According to r2SCAN+rVV10, CdCeCl6 (C2/m) has a formation energy of -1.92 eV per atom.

At the r²SCAN level, PtRh4Ru4 (I4/mmm) (remark: metallic, and in good metals electrons carry most of the heat) shows a bulk over shear modulus of 1.65, a longitudinal sound speed of 6.35 km/s, a transverse sound speed of 3.68 km/s, a mean sound speed of 4.09 km/s, a Debye temperature of 507 K and a minimum lattice thermal conductivity of 1.3 W/(m K).

According to r²SCAN, Sn5MgCa (Cmmm) has a colour CIELAB (L*) of 91, a colour CIELAB (a*) of -1, a colour CIELAB (b*) of 0.00 and a colour CIELAB (C*) of 2.

According to r²SCAN, Pd4TiZr2P4 (Pm) has a permittivity at 633 nm (ε1) of 6.1 and a permittivity at 633 nm (ε2) of 24.

According to r²SCAN, Sn3Ru4Nb (I4/mmm) has a hydrostatic bulk modulus of 209 GPa.

At the HSE06 level, V2IrSrO8 (P-3m1) shows a theoretical band gap of 0.95 eV.

According to r2SCAN+rVV10, CeCaK2Se4 (P2/m) has a mean Bader basin volume (K) of 21.6 Å³, a mean Bader basin volume (Ca) of 14.0 Å³, a mean Bader basin volume (Ce) of 19.8 Å³ and a mean Bader basin volume (Se) of 40.0 Å³.

At the r²SCAN level, ordered Ni3Ge0.5Si0.5 (P4/mmm) shows a states at the Fermi level per eV per atom of its element (Ni 3d) of 0.57, a states at the Fermi level per eV per atom of its element (Ge 4s) of 0.036, a states at the Fermi level per eV per atom of its element (Ge 4p) of 0.24 and a states at the Fermi level per eV per atom of its element (Si 3p) of 0.21.

At the r²SCAN level, Zr4HfScGe4 (P4/m) shows a resistivity times mean free path along worst axis of 26.6 ×10⁻¹⁶ Ω m² and a spin polarisation of current of 16 %.

At the r²SCAN level, Pd13Zn2 (P-1) shows a field gradient Vzz (Zn) of -1.00 ×10²¹ V/m², a field gradient's asymmetry (Zn) of 0.52, a quadrupole coupling size (Zn) of 2.95 MHz and a highest NQR line (Zn) of 0.846 MHz.

According to r²SCAN, Ga16Sr8S31 (P1) has an electron mass (at 7° from a) of 1.4 m_e, an electron mass (at 22° from b) of 8.4 m_e and an electron mass (at 5° from the normal to the ab plane) of 39 m_e.

At the r²SCAN level, Mn7Hf4Ge6 (Im-3m) shows a volume of 15.5 Å³ per atom.

According to r²SCAN, PbYbLi (P-6m2) has a states at the Fermi level per eV per atom of its element (Yb 5d) of 0.14, a states at the Fermi level per eV per atom of its element (Yb 4f) of 3.38, a states at the Fermi level per eV per atom of its element (Pb 6s) of 0.005 and a states at the Fermi level per eV per atom of its element (Pb 6p) of 0.16.

At the r²SCAN level, ZnCuF6 (P-31c) shows a bulk modulus of 54 GPa.

At the r2SCAN+rVV10 level, TeSe2 (P21) shows an elastic constant (C46) of 1.7 GPa.

According to r²SCAN, CaLaGaO4 (Pnma) has a mean Bader charge (Ca) of 1.58 e, a mean Bader charge (La) of 2.19 e, a mean Bader charge (Ga) of 1.85 e and a mean Bader charge (O) of -1.40 e.

According to r²SCAN, Sr2Pd4SnGe3 (P-4m2) has a mean Bader basin volume (Sr) of 18.4 Å³, a mean Bader basin volume (Pd) of 22.0 Å³, a mean Bader basin volume (Sn) of 22.1 Å³ and a mean Bader basin volume (Ge) of 19.6 Å³.

At the r²SCAN level, Mn2YSi (R3m) shows a mean Bader basin volume (Y) of 16.7 Å³, a mean Bader basin volume (Mn) of 17.1 Å³ and a mean Bader basin volume (Si) of 23.0 Å³.

At the r²SCAN level, Ir2Ru3Ca2B4 (Fmmm) shows a states at Fermi level with spin-orbit coupling of 0.55 per eV per atom and a cohesive energy with spin-orbit coupling of 5.93 eV/atom.

According to r²SCAN, AlMnFe2 (F-43m) has a mean Bader basin volume (Fe) of 13.9 Å³, a mean Bader basin volume (Mn) of 13.7 Å³ and a mean Bader basin volume (Al) of 8.8 Å³.

According to r²SCAN, VRh6Ga5 (Cmmm) has a formation energy of -0.69 eV per atom.

According to r²SCAN, MnGeOTe (P21/m) has a nearest neighbours (Ge–O) of 1.88 Å, a nearest neighbours (Mn–Ge) of 2.78 Å and a nearest neighbours (Mn–Te) of 2.80 Å.

At the r2SCAN+U level, CuSnTeO6 (C2/c) shows an electrons per atom (filled shells, Cu 3d) of 9.2, a band centre from the valence band top (filled shells, Cu 3d) of -3.43 eV, an electrons per atom (filled shells, Sn 5s) of 0.6, a band centre from the valence band top (filled shells, Sn 5s) of -6.58 eV, an electrons per atom (filled shells, Sn 5p) of 0.9 and a band centre from the valence band top (filled shells, Sn 5p) of -4.11 eV.

In experiments on Mg2GeSe4 (orthorhombic, Pnma), the band gap is 2.02 eV (single crystal). At the HSE06 level, Mg2GeSe4 (I-42m) shows a theoretical least direct gap of 3.19 eV and a theoretical band gap with spin-orbit coupling of 2.58 eV.